formula & space group & method & Hill-averaged shear modulus G$_H$ [GPa] & Hill Young's modulus E$_H$ [GPa] & isotropic Poisson ratio (VRH) & aggregate compressional wave velocity V$_P$ [km s⁻¹] & polycrystalline transverse sound velocity [km s⁻¹] & Debye characteristic temperature from elastic data [K] \\
\hline
orthorhombic Sr$_2$YScNi$_4$Zn$_2$ & C222 & PET-OMat-S (machine-learned potential) & 24.03 & 63.92 & 0.330 & 4.123 & 2.078 & 255.0 \\